Crystal; System; Method; Remark; Result
methylated amorphous SiO2 (a model of SiOCH), with 2.8 Si-CH3 and 1.4 OH per nm², carrying the product of O-H* + MoCp2H2 → O-MoH2(C5H5)* + CpH; reaction MoH2(C5H5)* + H2 → MoH3(C5H5)* + H* (with that H on an atom that held the fragment), at a gas pressure of 10 Pa, in a 1.45 nm² simulation cell; transition-state theory on rev-vdW-DF2//r2SCAN+rVV10; "not checked against measurements; one patch of a glass that a learned potential made; the product can fall back, so it assumes a further step that takes 1 s; the slab may have a lower form; with estimated vibrations"; "log10 of the net turnover frequency in s⁻¹ at 150 °C, neglecting competing reactions -26.1; log10 of the net turnover frequency in s⁻¹ at 250 °C, neglecting competing reactions -23.2; log10 of the net turnover frequency in s⁻¹ at 350 °C, neglecting competing reactions -21.4; log10 of the net turnover frequency in s⁻¹ at 450 °C, neglecting competing reactions -20.0"
(2×2)-O/Ru(0001) with 1/4 ML of O at hcp sites; "reaction HfCl4 → HfCl3* + Cl* at a full inhibitor layer of butanethiol (bound by BuSH → C4H9S* + ½ H2; 5.7 per nm²), at a gas pressure of 10 Pa, in a 1.76 nm² simulation cell"; transition-state theory on optB88-vdW//r2SCAN+rVV10; "not checked against measurements; the inhibitors move aside, over an unknown barrier; the product can fall back, so it assumes a further step that takes 1 s; the top may be a constrained point on the way into the layer; with estimated vibrations"; "log10 of the net turnover frequency in s⁻¹ at 150 °C, neglecting competing reactions -33.7; log10 of the net turnover frequency in s⁻¹ at 250 °C, neglecting competing reactions -29.8; log10 of the net turnover frequency in s⁻¹ at 350 °C, neglecting competing reactions -27.1"
bare TiN(100); "reaction MoO2Cl2 → MoO2Cl2* (between the inhibitors) at a full inhibitor layer of 2,2,6,6-tetramethyl-3,5-heptanedione (enol) (bound by Hthd → C11H19O2* + ½ H2; 1.7 per nm²), 1.78 nm² cell, gas at 10 Pa"; transition-state theory on optB88-vdW//r2SCAN+rVV10; "not checked against measurements; from a constrained structure, not a true saddle; its electronic state is in doubt; the adsorbed precursor is ionized, so this holds only at about one per cell; the top may be a constrained point on the way into the layer; with estimated vibrations"; "log10 of the net turnover frequency in s⁻¹ at 250 °C, neglecting competing reactions 4.2; log10 of the net turnover frequency in s⁻¹ at 400 °C, neglecting competing reactions 4.2; log10 of the net turnover frequency in s⁻¹ at 550 °C, neglecting competing reactions 4.1"
bare Cu(111); "reaction HfCl4 → HfCl3* + Cl* at a full inhibitor layer of diethyl disulfide (bound by Et2S2 → 2 C2H5S*; 2.7 per nm²), 1.48 nm² cell, gas at 10 Pa"; transition-state theory on r2SCAN+rVV10; "not checked against measurements; an unconfirmed saddle; the inhibitors move aside, over an unknown barrier; the product can fall back, so it assumes a further step that takes 1 s; with estimated vibrations"; "log10 of the net turnover frequency in s⁻¹ at 150 °C, neglecting competing reactions -7.1; log10 of the net turnover frequency in s⁻¹ at 250 °C, neglecting competing reactions -8.0; log10 of the net turnover frequency in s⁻¹ at 350 °C, neglecting competing reactions -8.7"
m-HfO2(-111) with surface hydroxyls present as bridging OH (2.3 nm⁻²) and terminal OH (2.3 nm⁻²); "reaction [C6H6N]* + Hf(NMe2)4 → NMe2* + [C6H6N]Hf(NMe2)3 (Hf(NMe2)4 = tetrakis(dimethylamido)hafnium) at a full inhibitor layer of aniline (bound by aniline + OH* → C6H6N* + H2O; 4.6 per nm²), at a gas pressure of 10 Pa, in a 1.31 nm² simulation cell"; transition-state theory on HSE06-D3(BJ)//r2SCAN+rVV10; "not checked against measurements; from a constrained structure, not a true saddle; the final products' energy is unknown; with estimated vibrations"; "log10 of the net turnover frequency in s⁻¹ at 150 °C, neglecting competing reactions -94.6; log10 of the net turnover frequency in s⁻¹ at 250 °C, neglecting competing reactions -78.2; log10 of the net turnover frequency in s⁻¹ at 350 °C, neglecting competing reactions -67.1"
bare (110) face of tungsten; "reaction [C8H17S]* + HfCp(NMe2)3 → NMe2* + [C8H17S]Hf(C5H5)(NMe2)2 (HfCp(NMe2)3 = (cyclopentadienyl)tris(dimethylamido)hafnium) at a full inhibitor layer of 1-octanethiol (bound by OctSH → C8H17S* + ½ H2; 6.1 per nm²), at a gas pressure of 10 Pa, in a 1.48 nm² simulation cell"; transition-state theory on r2SCAN+rVV10; "not checked against measurements; an inhibitor lifts off the surface, over an unknown barrier; from a constrained structure, not a true saddle; the final products' energy is unknown; with estimated vibrations"; "log10 of the net turnover frequency in s⁻¹ at 150 °C, neglecting competing reactions -120.5; log10 of the net turnover frequency in s⁻¹ at 250 °C, neglecting competing reactions -98.8; log10 of the net turnover frequency in s⁻¹ at 350 °C, neglecting competing reactions -84.1"
(0001) facet of hexagonal La2O3 bearing 10.0 hydroxyl (OH) groups per square nanometer; "reaction [C6H6N]* + HfCl4 → Cl* + [C6H6N]HfCl3 at a full inhibitor layer of aniline (bound by aniline + OH* → C6H6N* + H2O; 3.3 per nm²), less one molecule per cell,, at a gas pressure of 10 Pa, in a 1.20 nm² simulation cell"; transition-state theory on optB88-vdW//r2SCAN+rVV10; "not checked against measurements; from a constrained structure, not a true saddle; in the adsorbed product the ligand only bridges to the surface; the constraint may raise the top; the products lie above the transition state; the slab has a lower form; the surface has many forms, and lower ones may exist; with estimated vibrations"; "log10 of the net turnover frequency in s⁻¹ at 150 °C, neglecting competing reactions 3.9; log10 of the net turnover frequency in s⁻¹ at 250 °C, neglecting competing reactions 4.1; log10 of the net turnover frequency in s⁻¹ at 350 °C, neglecting competing reactions 4.1"
bare cubic TaN(100), distorted; "reaction [C6H5N]H* + Hf(NMe2)4 → [C6H5N]Hf(NMe2)3* + HNMe2 (Hf(NMe2)4 = tetrakis(dimethylamido)hafnium) at a full inhibitor layer of aniline (bound by aniline → C6H6N* + ½ H2; 3.9 per nm²), 1.54 nm² cell, gas at 10 Pa"; transition-state theory on rev-vdW-DF2//r2SCAN+rVV10; "not checked against measurements; from a constrained structure, not a true saddle; its electronic state is in doubt; the final products' energy is unknown; the ideal slab's distortion is peculiar to this cell; with estimated vibrations"; "log10 of the net turnover frequency in s⁻¹ at 150 °C, neglecting competing reactions -55.6; log10 of the net turnover frequency in s⁻¹ at 250 °C, neglecting competing reactions -46.7; log10 of the net turnover frequency in s⁻¹ at 350 °C, neglecting competing reactions -40.5"
model of the native oxide film on cobalt, wurtzite CoO(0001) with bridging OH at a surface density of 5.7 nm⁻²; "reaction O-H* + HfCl4 → O-HfCl3* + HCl at a full inhibitor layer of (dimethylamino)trimethylsilane (bound by SiMe3(NMe2) + H* → SiC3H9* + C2H7N; 2.8 per nm²), at a gas pressure of 10 Pa, in a 1.40 nm² simulation cell"; transition-state theory on r2SCAN+rVV10; "not checked against measurements; from a constrained structure, not a true saddle; other bonds change too; the inhibitors move aside, over an unknown barrier; the top may be a constrained point on the way into the layer; with estimated vibrations"; "log10 of the net turnover frequency in s⁻¹ at 150 °C, neglecting competing reactions -14.9; log10 of the net turnover frequency in s⁻¹ at 250 °C, neglecting competing reactions -12.5; log10 of the net turnover frequency in s⁻¹ at 350 °C, neglecting competing reactions -10.8"
amorphous MoO3 with 4.1 OH per nm² (a model of molybdenum's native oxide), carrying the product of Ru(dmbd)(CO)3 → Ru(dmbd)(CO)2* + CO; reaction Ru(dmbd)(CO)2* + H2 → Ru(dmbd)(CO)(H2)* + CO, at a gas pressure of 10 Pa, in a 1.46 nm² simulation cell; transition-state theory on HSE06-D3(BJ)//r2SCAN+rVV10; "not checked against measurements; from a constrained structure, not a true saddle; its electronic state is in doubt; one patch of a glass that a learned potential made; the precursor's own reaction is doubtful; with estimated vibrations"; "log10 of the net turnover frequency in s⁻¹ at 150 °C, neglecting competing reactions -11.1; log10 of the net turnover frequency in s⁻¹ at 250 °C, neglecting competing reactions -7.9; log10 of the net turnover frequency in s⁻¹ at 350 °C, neglecting competing reactions -5.8; log10 of the net turnover frequency in s⁻¹ at 450 °C, neglecting competing reactions -4.3"
disordered RuO2 layer on Ru(0001), with 3.8 OH per nm² (a model of ruthenium's native oxide); "reaction Ru(EtCp)2 → C14H17Ru* + H* (by C-H scission, on the surface's metal atoms; Ru(EtCp)2 = bis(ethylcyclopentadienyl)ruthenium) at a full inhibitor layer of aniline (bound by aniline + OH* → C6H6N* + H2O; 3.8 per nm²), less one molecule per cell,, 1.57 nm² cell, gas at 10 Pa"; transition-state theory on r2SCAN+rVV10; "not checked against measurements; its electronic state is in doubt; one patch of a glass that a learned potential made; other bonds change too; the inhibitors move aside, over an unknown barrier; the product can fall back, so it assumes a further step that takes 1 s; with estimated vibrations"; "log10 of the net turnover frequency in s⁻¹ at 150 °C, neglecting competing reactions -7.2; log10 of the net turnover frequency in s⁻¹ at 250 °C, neglecting competing reactions -8.5; log10 of the net turnover frequency in s⁻¹ at 350 °C, neglecting competing reactions -9.4"
amorphous Al2O3 with 7.2×10¹⁴ OH/cm²; "reaction C8H11O3Si* + H2 → C8H12O3Si + H* at a full inhibitor layer of trimethoxy(phenyl)silane (bound by SiPh(OMe)3 + H* → SiC8H11O2* + CH4O; 1.8 per nm²), at a gas pressure of 10 Pa, in a 1.11 nm² simulation cell"; transition-state theory on r2SCAN+rVV10; "this method missed its lab check on layers' densities and losses; crowded by its periodic images; one patch of a glass that a learned potential made; other bonds change too; the slab has a lower form; with estimated vibrations"; "log10 of the net turnover frequency in s⁻¹ at 150 °C, neglecting competing reactions -26.5; log10 of the net turnover frequency in s⁻¹ at 250 °C, neglecting competing reactions -19.7; log10 of the net turnover frequency in s⁻¹ at 350 °C, neglecting competing reactions -15.1; log10 of the net turnover frequency in s⁻¹ at 450 °C, neglecting competing reactions -11.8"
OH-terminated wurtzite ZnO(0001) with a bridging hydroxyl density of 5.6 nm⁻²; "reaction MoCl5 → MoCl4* + Cl* at a full inhibitor layer of aniline (bound by aniline + OH* → C6H6N* + H2O; 4.9 per nm²), at a gas pressure of 10 Pa, in a 1.44 nm² simulation cell"; transition-state theory on r2SCAN+rVV10; "not checked against measurements; a structure isn't fully relaxed; from a constrained structure, not a true saddle; the adsorbed precursor is ionized, so this holds only at about one per cell; the final products' energy is unknown; the polar slab has an unscreened field; with estimated vibrations"; "log10 of the net turnover frequency in s⁻¹ at 250 °C, neglecting competing reactions -61.5; log10 of the net turnover frequency in s⁻¹ at 400 °C, neglecting competing reactions -48.0; log10 of the net turnover frequency in s⁻¹ at 550 °C, neglecting competing reactions -39.3"
bare (110) face of molybdenum; reaction WCl5 → WCl4* + Cl*, at a gas pressure of 10 Pa, in a 1.12 nm² simulation cell; transition-state theory on r2SCAN+rVV10; "this method missed its lab check on sticking probabilities; a lower path may exist; a structure isn't fully relaxed; with estimated vibrations"; "log10 of the net turnover frequency in s⁻¹ at 150 °C, neglecting competing reactions 4.1; log10 of the net turnover frequency in s⁻¹ at 250 °C, neglecting competing reactions 4.1; log10 of the net turnover frequency in s⁻¹ at 350 °C, neglecting competing reactions 4.0; log10 of the net turnover frequency in s⁻¹ at 450 °C, neglecting competing reactions 4.0"
Si(100)-(2×1) with Cl-Si-Si-Cl surface dimers (one Cl per dimer atom); reaction Cl* + Si3H8 → SiH3* + SiH2(SiH3)Cl, at a gas pressure of 10 Pa, in a 1.18 nm² simulation cell; transition-state theory on HSE06-D3(BJ)//r2SCAN+rVV10; "r2SCAN+rVV10 missed its lab check on sticking probabilities; a higher saddle may lie on the way; a lower path may exist; other bonds change too; the saddle covers only part of the step"; "log10 of the net turnover frequency in s⁻¹ at 150 °C, neglecting competing reactions -16.4; log10 of the net turnover frequency in s⁻¹ at 250 °C, neglecting competing reactions -13.6; log10 of the net turnover frequency in s⁻¹ at 350 °C, neglecting competing reactions -11.6; log10 of the net turnover frequency in s⁻¹ at 450 °C, neglecting competing reactions -10.2"
bare (0001) face of cobalt; "reaction CoCp2 → Co(C5H5)* + C5H5* (CoCp2 = bis(cyclopentadienyl)cobalt) at a full inhibitor layer of acetic acid (bound by AcOH → C2H3O2* + ½ H2; 6.8 per nm²), less one molecule per cell,, at a gas pressure of 10 Pa, in a 1.47 nm² simulation cell"; transition-state theory on r2SCAN+rVV10; "not checked against measurements; a structure isn't fully relaxed; from a constrained structure, not a true saddle; its electronic state is in doubt; the final products' energy is unknown; the inhibitors move aside, over an unknown barrier; with estimated vibrations"; "log10 of the net turnover frequency in s⁻¹ at 150 °C, neglecting competing reactions -42.9; log10 of the net turnover frequency in s⁻¹ at 250 °C, neglecting competing reactions -35.0; log10 of the net turnover frequency in s⁻¹ at 350 °C, neglecting competing reactions -29.5"